an adlayer of CH on Al/Co-terminated CoAl(110), 0.91 nm² cell by optB88-vdW//rev-vdW-DF2 (remark: not checked against measurements) -> E_f per adsorbate at 1.1 nm⁻² (average, referenced to CH4(g) and H2(g)) 0.93 eV, E_f per adsorbate at 4.4 nm⁻² (average, referenced to CH4(g) and H2(g)) 0.95 eV, E_f per adsorbate at 9.9 nm⁻² (average, referenced to CH4(g) and H2(g)) 1.41 eV
CoSi2(111) slab with Si termination and an adsorbed layer of Si atoms, periodic surface cell of 1.12 square nanometres by RPBE//rev-vdW-DF2 (remark: not checked against measurements; at best metastable in rev-vdW-DF2; lies above a mixture of thinner and denser layers in rev-vdW-DF2) -> E_f per adsorbate at 17.0 nm⁻² (average, referenced to SiH4(g) and H2(g)) 0.04 eV, E_f per adsorbate at 18.8 nm⁻² (average, referenced to SiH4(g) and H2(g)) 0.27 eV
CH3C adsorbed on Si-terminated tetragonal MoSi2(112), periodic surface cell of 1.24 square nanometres by RPBE//rev-vdW-DF2 (remark: not checked against measurements; the surface itself rearranges; lies above a mixture of thinner and denser layers in rev-vdW-DF2) -> E_f per adsorbate at 8.1 nm⁻² (average, referenced to CH4(g) and H2(g)) 2.79 eV
adsorbed N(CH3)2 on the Co/Si-terminated (100) surface of CoSi, periodic surface cell of 1.17 square nanometres by optB88-vdW//rev-vdW-DF2 (remark: not checked against measurements) -> adlayer formation energy per adsorbate at 0.9 nm⁻², from CH4(g), NH3(g) and H2(g) 0.69 eV, adlayer formation energy per adsorbate at 1.7 nm⁻², from CH4(g), NH3(g) and H2(g) 0.70 eV, adlayer formation energy per adsorbate at 2.6 nm⁻², from CH4(g), NH3(g) and H2(g) 0.75 eV, adlayer formation energy per adsorbate at 3.4 nm⁻², from CH4(g), NH3(g) and H2(g) 0.81 eV, adlayer formation energy per adsorbate at 4.3 nm⁻², from CH4(g), NH3(g) and H2(g) 0.91 eV, adlayer formation energy per adsorbate at 5.1 nm⁻², from CH4(g), NH3(g) and H2(g) 1.18 eV
adsorbed layer of Br atoms on Mo(111), periodic surface cell of 1.2 square nanometres by RPBE//rev-vdW-DF2 -> E_f per adsorbate at 10.0 nm⁻² (average, referenced to Br2(g)) -1.58 eV
Ti-adatom-covered C49-TiSi2(021) (Si-terminated, axes a < c < b), periodic surface cell of 1.36 square nanometres by RPBE//rev-vdW-DF2 (remark: not checked against measurements; may include the slab's own magnetism) -> average formation energy per adsorbate at a coverage of 18.4 nm⁻², relative to bulk Ti -0.06 eV
adsorbed layer of Cl atoms on Rh(111), periodic surface cell of 1.01 square nanometres by r²SCAN+rVV10//rev-vdW-DF2 (remark: a forced packing, past saturation; the slab's lower magnetic state isn't used) -> E_f per adsorbate at 12.9 nm⁻² (average, referenced to Cl2(g)) -1.24 eV
adlayer of atomic Sc on Sc/Si-terminated ScSi(010) (axes c < a < b), periodic surface cell of 1.16 square nanometres by RPBE//rev-vdW-DF2 (remark: not checked against measurements) -> average formation energy per adsorbate at a coverage of 0.9 nm⁻², relative to bulk Sc 1.39 eV, average formation energy per adsorbate at a coverage of 6.9 nm⁻², relative to bulk Sc 0.17 eV
CN-covered Ni/Si-terminated NiSi(010) (b < a < c setting), periodic surface cell of 1.16 square nanometres by optB88-vdW//rev-vdW-DF2 (remark: not checked against measurements) -> adlayer formation energy per adsorbate at 0.9 nm⁻², from CH4(g), NH3(g) and H2(g) 1.97 eV, adlayer formation energy per adsorbate at 5.2 nm⁻², from CH4(g), NH3(g) and H2(g) 2.03 eV, adlayer formation energy per adsorbate at 6.9 nm⁻², from CH4(g), NH3(g) and H2(g) 2.19 eV, adlayer formation energy per adsorbate at 7.8 nm⁻², from CH4(g), NH3(g) and H2(g) 2.34 eV
adsorbed layer of Cl atoms on Ir(111), periodic surface cell of 1.03 square nanometres by rev-vdW-DF2 -> E_f per adsorbate at 1.0 nm⁻² (average, referenced to Cl2(g)) -1.80 eV, E_f per adsorbate at 1.9 nm⁻² (average, referenced to Cl2(g)) -1.78 eV, E_f per adsorbate at 3.9 nm⁻² (average, referenced to Cl2(g)) -1.72 eV, E_f per adsorbate at 4.8 nm⁻² (average, referenced to Cl2(g)) -1.71 eV, E_f per adsorbate at 6.8 nm⁻² (average, referenced to Cl2(g)) -1.68 eV, E_f per adsorbate at 7.8 nm⁻² (average, referenced to Cl2(g)) -1.66 eV
SiCl-covered Ru(0001), periodic surface cell of 1.02 square nanometres by optB88-vdW//rev-vdW-DF2 (remark: at best metastable in rev-vdW-DF2; a forced packing, past saturation) -> adlayer formation energy per adsorbate at 15.7 nm⁻², from SiH4(g), HCl(g) and H2(g) 0.00 eV
adsorbate layer of OH on Mo5Si3(110) with Si termination, periodic surface cell of 1.01 square nanometres by optB88-vdW//rev-vdW-DF2 (remark: not checked against measurements; at best metastable in rev-vdW-DF2) -> E_f per adsorbate at 15.9 nm⁻² (average, referenced to H2O(g) and H2(g)) -0.77 eV